Relaxed structures from a DFT study of interstitial H in amorphous Ga-Zn oxide (Ga:Zn = 5:1)

They can include metastable forms and reference structures, such as a clean host or a free molecule. Learned potentials proposed many of the starting structures, and made any amorphous part.

A periodic cell (Ga60HO102Zn12, charge +1), relaxed in r2SCAN:
175
Lattice="12.7802 0 0 0 12.7802 0 0 0 12.7802" pbc="T T T"
Ga 9.313 10.701 0.125
O 9.86 12.513 0.073
O 3.151 11.666 0.179
O 0.702 2.468 0.297
O 3.197 1.66 0.462
Zn 8.226 7.326 0.511
Ga 5.153 8.739 0.494
O 5.965 0.134 0.636
O 10.667 4.253 0.683
O 7.077 4.323 0.773
O 2.776 4.769 0.809
O 0.979 9.794 0.795
Ga 11.765 2.737 0.861
Ga 4.206 0.256 0.985
O 11.895 7.791 1.115
O 9.158 9.111 1.053
O 8.558 1.68 1.219
Ga 5.801 5.694 1.193
O 4.522 7.144 1.186
O 1.905 7.313 1.429
Zn 2.182 3.108 1.516
Ga 2.053 11.024 1.616
O 11.283 1.248 1.838
O 8.248 11.71 1.759
Ga 9.714 0.225 2.018
Ga 7.752 3.154 1.969
Ga 10.388 8.154 1.996
Ga 0.557 8.383 2.025
O 1.288 12.667 2.029
Ga 3.182 6.046 2.079
O 5.513 9.657 2.099
Ga 6.902 0.247 2.235
O 7.121 6.725 2.158
O 9.687 6.455 2.316
O 10.983 11.562 2.546
O 12.133 3.694 2.586
Ga 10.756 4.935 2.58
O 4.815 5.117 2.64
Ga 12.38 0.008 2.688
O 3.905 12.487 2.693
O 6.461 2.021 2.771
Zn 7.636 10.421 3.002
O 2.674 10.168 3.139
O 8.902 4.113 3.155
Zn 6.11 8.067 3.22
Ga 4.498 10.781 3.215
O 2.03 2.51 3.395
Ga 8.224 5.997 3.529
O 2.316 5.544 3.629
O 6.34 11.872 3.633
Zn 2.433 0.597 3.659
O 8.992 0.775 3.74
O 10.618 8.807 3.736
O 0.495 8.382 3.855
O 7.697 8.902 4.016
Ga 12.638 2.78 4.098
Ga 11.052 10.601 4.129
O 12.489 0.965 4.269
O 11.472 5.863 4.266
Ga 5.704 2.2 4.452
Ga 5.047 5.389 4.467
O 4.852 7.317 4.481
Zn 9.13 2.628 4.561
O 4.559 3.578 4.676
O 12.691 11.191 4.654
Ga 2.655 3.637 4.81
O 6.88 5.296 4.811
Ga 11.808 7.629 4.763
Zn 1.432 9.938 4.8
O 4.803 10.325 5.021
O 4.733 0.794 5.128
O 10.919 3.232 5.141
Ga 2.156 6.583 5.071
O 8.893 6.796 5.148
O 9.536 10.827 5.124
O 0.799 3.901 5.248
Ga 8.996 8.75 5.348
Ga 8.947 12.596 5.308
O 7.296 2.298 5.422
Ga 5.67 11.985 5.513
O 2.023 12.661 5.451
Ga 4.391 8.642 5.682
Ga 12.229 5.034 5.757
O 2.55 8.285 5.76
Ga 0.162 12.766 5.862
O 3.352 5.361 5.956
O 0.507 6.701 6.002
O 10.794 8.311 6.218
Ga 7.921 5.792 6.33
O 7.383 12.127 6.26
Ga 3.344 0.642 6.539
O 9.93 0.831 6.478
O 2.909 2.532 6.485
O 12.741 1.722 6.804
Ga 11.081 2.583 6.866
O 8.045 9.209 6.945
O 0.697 9.733 6.99
Ga 7.078 2.97 7.081
O 8.433 4.26 7.213
O 4.632 12.175 7.173
Ga 1.223 8.042 7.293
O 11.681 4.455 7.418
O 4.95 8.459 7.382
O 11.955 12.054 7.355
Ga 3.676 4.371 7.507
O 5.539 3.925 7.578
Ga 7.897 10.956 7.578
O 7.044 6.648 7.715
Ga 1.389 2.301 7.789
Ga 10.962 8.021 8.027
Ga 10.446 0.144 8.186
O 2.247 0.636 8.16
Ga 6.74 8.505 8.155
O 2.061 3.999 8.327
Ga 12.538 10.603 8.303
O 10.335 2.195 8.526
O 12.664 7.341 8.52
O 7.53 2.15 8.636
Ga 6.103 5.358 8.704
O 6.48 10.485 8.684
O 9.206 11.571 8.692
O 4.315 5.77 8.798
O 10.136 6.583 8.811
O 2.349 7.829 8.803
Ga 4.164 7.618 8.878
O 11.038 9.61 8.922
Ga 5.037 11.632 8.86
Ga 11.531 5.361 9.029
Zn 8.853 3.6 9.171
O 0.353 2.526 9.588
Ga 2.014 12.329 9.626
O 8.29 8.671 9.726
O 5.712 8.098 9.776
O 0.71 11.029 9.836
O 3.468 11.06 9.75
O 11.239 0.302 9.909
O 7.339 5.047 10.005
Ga 1.126 7.044 10.015
Ga 9.588 10.207 10.029
O 5.442 0.13 10.099
Ga 6.654 1.488 10.058
Ga 11.393 2.244 10.084
Ga 1.398 3.94 10.07
Zn 8.62 6.738 10.06
O 10.588 4.192 10.21
O 0.269 5.401 10.187
Ga 6.844 9.196 10.931
O 2.377 0.744 10.957
O 5.669 2.704 11.033
O 2.919 3.715 10.978
O 7.936 0.664 11.093
Zn 3.856 2.018 11.275
O 2.572 6.624 11.264
O 8.209 10.572 11.405
O 8.492 3.323 11.54
O 0.535 8.25 11.459
O 10.836 10.555 11.518
Ga 3.84 10.725 11.511
Ga 6.701 4.128 11.641
Zn 0.112 10.361 11.722
O 5.633 10.474 11.709
Ga 11.272 12.553 11.656
Zn 6.745 12.075 11.77
O 10.902 1.928 11.903
Ga 9.797 4.646 11.912
Ga 3.494 5.141 11.942
O 9.118 6.327 11.892
O 5.307 5.326 12.127
H 12.604 7.917 12.066
Ga 9.017 1.6 12.196
O 3.57 9.068 12.262
O 0.167 12.313 12.335
Ga 2.196 7.931 12.541
O 6.694 8.157 12.458
Ga 1.463 0.849 12.581

A periodic cell (Ga60HO102Zn12, charge +1), relaxed in HSE06:
175
Lattice="12.7802 0 0 0 12.7802 0 0 0 12.7802" pbc="T T T"
Ga 9.332 10.689 0.104
O 9.861 12.496 0.08
O 3.149 11.655 0.164
O 0.691 2.456 0.309
O 3.185 1.643 0.45
Zn 8.222 7.341 0.504
Ga 5.149 8.715 0.504
O 5.948 0.137 0.638
O 10.677 4.251 0.681
O 7.057 4.303 0.774
O 2.778 4.769 0.821
O 1.025 9.758 0.768
Ga 11.76 2.732 0.872
Ga 4.189 0.242 0.978
O 9.181 9.109 1.04
O 11.904 7.808 1.128
O 8.565 1.684 1.217
Ga 5.797 5.676 1.204
O 4.534 7.133 1.215
O 1.916 7.315 1.433
Zn 2.188 3.098 1.516
Ga 2.056 11.017 1.606
O 11.272 1.241 1.836
O 8.234 11.723 1.767
Ga 9.701 0.218 2.02
Ga 7.745 3.144 1.966
Ga 10.394 8.152 2.001
Ga 0.571 8.373 2.038
O 1.268 12.638 2.029
Ga 3.181 6.042 2.086
O 5.5 9.644 2.102
Ga 6.881 0.235 2.234
O 7.131 6.709 2.153
O 9.702 6.454 2.333
O 12.108 3.682 2.601
Ga 10.748 4.928 2.586
O 4.815 5.106 2.647
O 10.977 11.567 2.557
Ga 12.368 0.012 2.688
O 3.886 12.463 2.676
O 6.474 2.007 2.785
Zn 7.614 10.427 3.006
O 8.893 4.11 3.147
O 2.662 10.163 3.133
Zn 6.112 8.052 3.219
Ga 4.485 10.768 3.213
O 2.083 2.503 3.387
Ga 8.227 5.994 3.53
Zn 2.419 0.589 3.65
O 2.334 5.559 3.643
O 6.316 11.864 3.626
O 10.614 8.808 3.737
O 8.998 0.767 3.75
O 0.477 8.396 3.861
O 7.7 8.899 4.007
Ga 12.572 2.785 4.132
Ga 11.044 10.6 4.129
O 12.508 0.969 4.262
O 11.481 5.857 4.292
Ga 5.702 2.194 4.459
Ga 5.049 5.382 4.465
O 4.859 7.307 4.493
Zn 9.11 2.618 4.56
O 4.569 3.577 4.69
O 12.671 11.197 4.665
Ga 2.66 3.607 4.812
O 6.882 5.305 4.81
Ga 11.8 7.628 4.762
Zn 1.421 9.948 4.802
O 4.798 10.317 5.015
O 4.736 0.785 5.124
Ga 2.182 6.575 5.092
O 8.885 6.799 5.146
O 9.534 10.822 5.125
O 10.895 3.206 5.151
O 0.795 3.894 5.23
Ga 8.991 8.749 5.344
Ga 8.951 12.589 5.314
O 7.284 2.308 5.436
O 2.017 12.647 5.447
Ga 5.663 11.977 5.509
Ga 4.397 8.638 5.682
Ga 12.277 5.062 5.777
O 2.563 8.278 5.77
Ga 0.161 12.765 5.858
O 3.356 5.347 5.966
O 0.533 6.704 6.012
O 10.795 8.3 6.218
O 7.38 12.113 6.245
Ga 7.913 5.8 6.327
Ga 3.339 0.627 6.527
O 9.923 0.818 6.491
O 2.901 2.509 6.469
O 12.744 1.727 6.799
Ga 11.09 2.589 6.875
O 8.045 9.209 6.94
O 0.712 9.742 6.987
Ga 7.076 2.981 7.09
O 8.417 4.277 7.223
O 4.628 12.169 7.166
Ga 1.244 8.058 7.298
O 11.69 4.464 7.413
O 4.96 8.457 7.376
O 11.965 12.065 7.36
Ga 3.69 4.385 7.518
O 5.539 3.929 7.595
Ga 7.896 10.954 7.567
O 7.046 6.653 7.716
Ga 1.402 2.287 7.778
Ga 10.985 8.025 8.025
Ga 10.448 0.139 8.184
O 2.247 0.626 8.151
Ga 6.744 8.51 8.153
O 2.092 3.965 8.329
Ga 12.544 10.607 8.292
O 10.339 2.204 8.523
O 12.688 7.374 8.518
O 7.525 2.165 8.643
Ga 6.113 5.367 8.707
O 6.479 10.488 8.665
O 9.206 11.565 8.68
O 4.327 5.782 8.795
O 10.166 6.593 8.826
O 2.365 7.833 8.808
Ga 4.176 7.626 8.87
O 11.041 9.619 8.906
Ga 5.041 11.635 8.852
Ga 11.53 5.349 9.033
Zn 8.849 3.603 9.175
O 0.345 2.538 9.58
Ga 2.025 12.33 9.622
O 8.292 8.678 9.726
O 5.717 8.11 9.769
O 0.72 11.034 9.818
O 3.478 11.071 9.755
O 11.224 0.308 9.91
O 7.333 5.056 10.015
Ga 1.131 7.058 10.016
Ga 9.587 10.209 10.014
O 5.456 0.136 10.075
Ga 6.653 1.496 10.061
Ga 11.392 2.241 10.08
Ga 1.399 3.942 10.055
Zn 8.64 6.749 10.067
O 10.591 4.192 10.217
O 0.282 5.408 10.152
O 2.367 0.757 10.943
Ga 6.844 9.204 10.928
O 5.667 2.709 11.03
O 2.901 3.744 10.992
O 7.932 0.681 11.103
Zn 3.841 2.049 11.281
O 2.544 6.648 11.294
O 0.514 8.257 11.45
O 8.217 10.57 11.4
O 8.49 3.336 11.548
O 10.834 10.561 11.499
Ga 3.854 10.714 11.508
Ga 6.689 4.133 11.642
Zn 0.104 10.369 11.69
O 5.643 10.489 11.678
Ga 11.262 12.563 11.657
Zn 6.749 12.084 11.771
O 10.894 1.921 11.898
Ga 9.8 4.647 11.917
O 9.125 6.326 11.898
Ga 3.475 5.17 11.957
O 5.293 5.324 12.141
H 12.593 7.923 12.059
Ga 9.014 1.615 12.199
O 3.589 9.059 12.261
O 0.162 12.315 12.318
O 6.69 8.172 12.456
Ga 1.453 0.854 12.56
Ga 2.167 7.981 12.556

A periodic cell (Ga60HO102Zn12, charge +1), relaxed in r2SCAN:
175
Lattice="12.7802 0 0 0 12.7802 0 0 0 12.7802" pbc="T T T"
O 2.936 11.464 0.065
O 9.925 12.545 0.097
Ga 9.29 10.729 0.224
O 0.748 2.533 0.327
O 3.166 1.488 0.463
Ga 5.162 8.565 0.513
O 11.047 4.609 0.576
Zn 8.321 7.352 0.625
O 0.206 9.934 0.575
O 5.792 12.673 0.588
O 2.809 4.724 0.847
H 0.067 9.008 0.843
Ga 11.82 2.926 0.856
O 6.831 4.069 0.875
O 9.497 9.061 0.991
Ga 4.022 12.747 0.957
O 8.382 1.55 1.159
O 4.572 6.985 1.176
O 1.923 7.362 1.219
Ga 5.771 5.531 1.308
Ga 1.541 10.982 1.295
Zn 2.319 3.016 1.499
O 8.239 11.62 1.793
Ga 9.612 0.281 1.995
O 11.137 1.584 2.016
Ga 3.151 6.094 2.04
O 12.201 7.492 2
Ga 6.751 0.049 2.142
Ga 7.581 2.946 2.07
O 5.36 9.475 2.117
O 7.15 6.571 2.183
Ga 10.509 8.242 2.246
O 1.159 12.524 2.217
Ga 11.517 5.636 2.311
O 9.782 6.505 2.303
O 12.414 3.97 2.513
O 10.916 11.731 2.534
O 2.294 9.787 2.571
Ga 12.268 0.203 2.745
O 6.269 1.793 2.748
Ga 1.194 8.097 2.75
O 3.806 12.145 2.665
O 4.621 5.071 2.772
O 8.769 3.958 3.046
Ga 4.039 10.348 3.031
Zn 6.233 8.022 3.251
O 2.139 2.435 3.426
Ga 8.367 5.764 3.43
O 2.111 6.576 3.512
Zn 7.853 10.649 3.524
Zn 2.435 0.402 3.671
O 9.059 0.994 3.686
Zn 10.028 2.661 3.768
O 6.461 11.972 3.765
Ga 0.212 2.994 3.967
O 7.771 8.863 4.026
O 10.527 8.995 3.952
O 12.59 1.219 4.248
Ga 10.722 10.876 4.186
O 11.667 6.087 4.259
O 0.471 8.827 4.283
Ga 5.63 1.882 4.471
Ga 5.117 5.279 4.537
O 5.032 7.225 4.566
O 4.673 3.387 4.765
O 6.929 5.115 4.803
O 4.542 10.184 4.837
O 12.27 11.491 4.824
O 4.432 0.567 5.016
Ga 2.833 3.298 4.997
Ga 11.899 7.795 4.965
O 9.159 11.273 4.991
O 11.211 3.43 5.069
O 1.091 4.202 5.111
O 8.965 6.609 5.084
Zn 1.078 10.424 5.223
Ga 8.515 0.338 5.346
Ga 2.131 6.375 5.296
Ga 8.999 8.488 5.362
Ga 5.484 11.808 5.415
O 1.812 12.359 5.437
O 7.144 1.872 5.531
Ga 12.236 5.05 5.706
Ga 4.407 8.518 5.702
Ga 12.726 0.199 5.895
O 3.458 5.184 5.879
O 2.658 8.039 6.002
O 0.501 6.692 6.155
Ga 7.944 5.659 6.273
O 10.73 8.267 6.338
O 7.129 12.155 6.336
Ga 3.164 0.329 6.541
O 9.849 1.039 6.478
O 2.76 2.188 6.463
O 12.694 1.867 6.801
Ga 10.972 2.685 6.81
O 8.108 9.189 6.904
Ga 7.122 2.863 7.034
O 8.494 4.139 7.144
O 0.711 9.841 7.077
O 4.453 11.878 7.103
Ga 1.3 8.13 7.34
O 11.648 4.499 7.377
O 5.065 8.481 7.386
O 11.84 12.218 7.446
Ga 7.903 10.966 7.459
O 5.626 3.909 7.577
Ga 3.81 4.449 7.599
O 7.159 6.611 7.67
Ga 1.37 2.192 7.87
O 2.054 0.434 8.112
Ga 10.977 8.048 8.142
Ga 10.33 0.296 8.236
Ga 6.841 8.492 8.159
O 2.237 3.856 8.321
Ga 12.426 10.724 8.292
O 12.713 7.515 8.548
O 7.617 2.124 8.626
O 10.389 2.261 8.564
Ga 6.227 5.357 8.7
O 6.536 10.463 8.656
O 9.138 11.649 8.654
O 4.431 5.797 8.765
O 2.445 7.831 8.812
Ga 5.045 11.547 8.816
O 10.19 6.596 8.914
Ga 4.244 7.653 8.87
O 10.98 9.692 8.925
Ga 11.539 5.324 9.026
Zn 8.871 3.623 9.158
O 0.391 2.537 9.619
Ga 2.006 12.224 9.642
O 8.319 8.7 9.738
O 3.438 10.979 9.706
O 5.812 8.019 9.782
O 0.584 11.084 9.838
O 5.339 0.23 9.88
O 11.119 0.391 10.03
Ga 6.676 1.454 9.992
O 7.432 4.993 10.001
O 0.351 5.383 10.024
Ga 1.157 7.065 9.965
Ga 9.509 10.304 10.015
Ga 1.497 3.946 10.053
Zn 8.656 6.76 10.133
Ga 11.409 2.293 10.164
O 10.601 4.209 10.229
O 2.411 0.755 10.844
Ga 6.856 9.194 10.945
O 5.728 2.676 10.999
O 2.952 3.592 11.038
O 7.921 0.671 11.102
Zn 3.969 1.892 11.157
O 2.643 6.428 11.166
O 0.78 8.291 11.281
Zn 12.655 9.964 11.328
O 5.619 10.54 11.438
O 10.794 10.592 11.449
Ga 3.81 10.568 11.453
O 8.209 10.589 11.478
O 8.54 3.382 11.705
Ga 6.736 4.077 11.697
Zn 6.759 12.06 11.748
Ga 11.36 12.442 11.686
O 9.069 6.319 11.949
O 10.91 2.105 12.01
Ga 9.88 4.695 11.957
Ga 3.569 5.04 11.96
O 5.369 5.306 12.117
Ga 9.048 1.604 12.196
O 3.683 8.904 12.184
Ga 2.218 7.809 12.318
Ga 1.449 0.997 12.397
O 0.23 12.424 12.432
O 6.793 8.256 12.542

A periodic cell (Ga60HO102Zn12, charge +1), relaxed in HSE06:
175
Lattice="12.7802 0 0 0 12.7802 0 0 0 12.7802" pbc="T T T"
O 2.941 11.46 0.067
O 9.928 12.536 0.104
Ga 9.304 10.727 0.219
O 0.738 2.52 0.333
O 3.157 1.478 0.462
Ga 5.157 8.552 0.519
O 11.052 4.608 0.57
Zn 8.321 7.368 0.612
O 0.232 9.94 0.577
O 5.785 12.663 0.606
H 0.081 9.023 0.845
Ga 11.814 2.927 0.852
O 6.808 4.052 0.88
O 2.808 4.725 0.854
O 9.51 9.067 0.999
Ga 4.015 12.745 0.961
O 8.401 1.563 1.159
O 4.566 6.969 1.157
O 1.93 7.374 1.223
Ga 5.768 5.523 1.309
Ga 1.566 10.973 1.315
Zn 2.312 3.01 1.491
O 8.238 11.632 1.8
Ga 9.605 0.284 1.998
O 11.136 1.584 2.009
Ga 3.149 6.097 2.038
O 12.202 7.487 2.008
Ga 7.575 2.938 2.067
O 5.343 9.452 2.123
Ga 6.739 0.027 2.16
O 7.152 6.567 2.174
O 1.145 12.516 2.208
Ga 11.519 5.636 2.313
O 9.789 6.502 2.312
Ga 10.512 8.236 2.253
O 12.395 3.966 2.518
O 10.914 11.742 2.546
O 2.299 9.782 2.587
Ga 12.261 0.212 2.732
O 3.782 12.134 2.66
O 6.288 1.772 2.765
O 4.62 5.085 2.772
Ga 1.195 8.09 2.756
O 8.75 3.957 3.047
Ga 4.046 10.347 3.042
Zn 6.242 8.018 3.261
O 2.13 2.435 3.426
Ga 8.364 5.763 3.424
O 2.116 6.576 3.513
Zn 7.863 10.654 3.539
Zn 2.413 0.398 3.667
O 9.057 0.997 3.692
Zn 10.017 2.672 3.769
O 6.424 11.927 3.754
Ga 0.208 2.99 3.965
O 7.782 8.862 4.028
O 10.534 8.997 3.952
O 12.591 1.213 4.241
Ga 10.728 10.875 4.185
O 11.667 6.082 4.266
O 0.471 8.812 4.289
Ga 5.631 1.884 4.48
Ga 5.111 5.279 4.533
O 5.032 7.222 4.572
O 4.664 3.386 4.745
O 6.918 5.124 4.8
O 4.532 10.178 4.846
O 12.267 11.484 4.84
O 4.44 0.566 5.019
Ga 2.829 3.29 4.993
Ga 11.9 7.786 4.968
O 9.169 11.281 4.984
O 11.214 3.42 5.074
O 1.089 4.195 5.105
O 8.951 6.604 5.08
Zn 1.066 10.415 5.235
Ga 2.13 6.37 5.296
Ga 8.527 0.341 5.352
Ga 8.999 8.478 5.364
Ga 5.481 11.806 5.42
O 1.81 12.362 5.44
O 7.134 1.867 5.55
Ga 12.24 5.043 5.705
Ga 4.403 8.512 5.702
Ga 12.731 0.196 5.891
O 3.453 5.174 5.875
O 2.662 8.022 6.012
O 0.505 6.684 6.156
Ga 7.929 5.662 6.268
O 10.729 8.25 6.335
O 7.139 12.142 6.317
Ga 3.165 0.328 6.537
O 9.852 1.037 6.486
O 2.76 2.182 6.454
O 12.704 1.861 6.798
Ga 10.991 2.677 6.813
O 8.11 9.19 6.901
Ga 7.117 2.864 7.044
O 8.471 4.15 7.148
O 0.715 9.833 7.085
O 4.455 11.886 7.102
Ga 1.308 8.125 7.345
O 11.648 4.499 7.374
O 5.066 8.475 7.38
O 11.849 12.22 7.45
Ga 7.904 10.965 7.455
O 5.623 3.912 7.577
Ga 3.814 4.455 7.595
O 7.156 6.615 7.667
Ga 1.379 2.185 7.866
O 2.067 0.439 8.114
Ga 10.992 8.049 8.138
Ga 10.336 0.292 8.234
Ga 6.836 8.499 8.154
O 2.257 3.837 8.323
Ga 12.429 10.724 8.29
O 12.724 7.523 8.547
O 7.609 2.137 8.638
O 10.394 2.263 8.558
O 6.531 10.467 8.634
O 9.142 11.643 8.647
Ga 6.233 5.358 8.694
O 4.439 5.801 8.753
O 2.452 7.827 8.816
Ga 5.046 11.553 8.816
O 10.21 6.602 8.918
Ga 4.25 7.652 8.86
O 10.982 9.693 8.914
Ga 11.542 5.319 9.024
Zn 8.868 3.632 9.15
O 0.387 2.548 9.61
Ga 2.011 12.229 9.641
O 8.317 8.711 9.741
O 3.442 10.992 9.714
O 5.81 8.034 9.773
O 0.592 11.088 9.826
O 5.341 0.243 9.855
O 11.108 0.398 10.027
Ga 6.674 1.455 9.997
Ga 1.498 3.948 10.041
O 7.425 4.999 10.001
O 0.361 5.387 10.004
Ga 1.159 7.073 9.97
Ga 9.51 10.302 10.01
Zn 8.668 6.768 10.13
Ga 11.407 2.294 10.156
O 10.601 4.211 10.227
O 2.406 0.759 10.843
Ga 6.853 9.202 10.941
O 5.727 2.675 11.001
O 2.937 3.607 11.045
O 7.914 0.685 11.118
Zn 3.956 1.91 11.154
O 2.637 6.433 11.178
O 0.788 8.297 11.282
Zn 12.668 9.982 11.332
O 5.625 10.556 11.409
O 10.795 10.596 11.438
Ga 3.821 10.57 11.454
O 8.216 10.589 11.485
O 8.537 3.401 11.717
Ga 6.729 4.074 11.698
Ga 11.346 12.449 11.679
Zn 6.774 12.059 11.773
O 9.084 6.329 11.946
O 10.9 2.109 12
Ga 9.884 4.703 11.955
Ga 3.561 5.048 11.969
O 5.363 5.293 12.121
Ga 9.045 1.624 12.198
O 3.687 8.912 12.191
Ga 2.22 7.817 12.322
Ga 1.443 0.993 12.393
O 0.218 12.434 12.404
O 6.785 8.272 12.538
